First-principles data

Calculations on a neutral fluorine vacancy (3-fold site) in Cd2 F5 K1 (Immm) (relative to the pure elements, supercell of 32 atoms) with r²SCAN yield a formation enthalpy of 5.16 eV.
Calculations on a neutral Ti-on-Zr antisite in a sheet of Zr2TiTe6 (27-atom cell, from the pure elements) with BEEF-vdW (remark: doubtful: it includes the strain energy of another functional's geometry) yield a formation enthalpy of 0.63 eV.
With HSE06, we obtain for a neutral zinc vacancy in B1 Ir2 Zn2 (P4/mbm) (relative to the pure elements, supercell of 40 atoms) (remark: doubtful: it includes the strain energy of another functional's geometry) a formation enthalpy of 1.47 eV.
Calculations on neutral tin on the antimony site in As3 Cd2 Sb1 Sn2 (C2) (relative to the pure elements, supercell of 32 atoms) with MACE-MPA-0 (machine-learned potential) yield a formation enthalpy of 0.31 eV.
Calculations on a neutral Zr vacancy (site 2 of 2) in Zr6GaAl (P-6m2) (24-atom cell, from the pure elements) with PET-OMat-S (machine-learned potential) yield a formation enthalpy of 1.72 eV.
With r²SCAN+D3(BJ), we obtain for a neutral yttrium vacancy (8-fold site) in Si3 Y5 (I4/mcm) (in the yttrium-rich limit, using a cell of 32 atoms) a formation enthalpy of 1.93 eV.
Calculations on a neutral Ta vacancy in Mg3TiTa3N8 (R-3m) (30-atom cell, from the pure elements) with r²SCAN+SOC yield a formation enthalpy of 8.74 eV.
Calculations on neutral scandium on the yttrium site (site 2 of 3) in Sb8 Sc3 Y5 (R$\bar{3}$m) (relative to the pure elements, supercell of 32 atoms) with r²SCAN+SOC (remark: doubtful: it includes the strain energy of another functional's geometry) yield a formation enthalpy of 0.49 eV.